With DFT-r2SCAN, we obtain for triclinic Y-Fe-Ga compound Y₄FeGa (space group P-1) a net magnetic moment μ of 0.00 Bohr magnetons per atom.